bare amorphous InGaZnO4, surface Zn atom (bonded to 3 O, and to N of the adsorbate; 1.5 Å below the adsorbate-free surface's top heavy atom) beside intact adsorbed trisilylamine, coverage 0.86 per nm² by r²SCAN+rVV10 (remark: one small patch, and a learned potential made the glass; at best metastable, as a reacted form is lower) => Zn-O bond length (min) 1.96 Å, maximum bond distance r_max(Zn–O) 2.03 Å, Zn–N(ads) bond length 2.05 Å
fluorinated wurtzite ZnO(10-10), with 11.9 F per nm², surface Zn atom (bonded to 3 O, and to Cl of the adsorbate; 2.6 Å below the adsorbate-free surface's top heavy atom) beside reacted MoO2Cl2 (split into ClMoO2 (on F, O and Zn) and Cl (on Zn)), θ = 0.75 nm⁻² by r²SCAN+rVV10 (remark: the surface is metastable, as it has a lower form; other products may be lower) => Zn-O bond length (min) 1.88 Å, maximum bond distance r_max(Zn–O) 1.98 Å, Zn–Cl(ads) bond length 2.49 Å